Calculated properties

compound, space group, theory, result
A15 V3Pd, Pm-3n, r2SCAN meta-GGA, density 7.79 g/cm³; energy relative to competing phases 4 meV atom⁻¹; atomisation energy per atom 4.69 eV/atom; total density of states (TDOS) at E_F 0.87 per eV per atom
Ba2Cu4ThO8, Cmmm, r2SCAN meta-GGA, density 7.06 g/cm³; energy relative to competing phases 26 meV atom⁻¹; atomisation energy per atom 5.23 eV/atom; total density of states (TDOS) at E_F 0.15 per eV per atom
CaZrMo(PO₄)₃, "R3c, rhombohedral", r²SCAN+U, density 3.38 g/cm³; energy relative to competing phases 14 meV atom⁻¹
Ag₂HgGeTe₂Se₂, "C2, monoclinic", r²SCAN+rVV10, density 6.61 g/cm³; energy relative to competing phases 32 meV atom⁻¹; atomisation energy per atom 2.85 eV/atom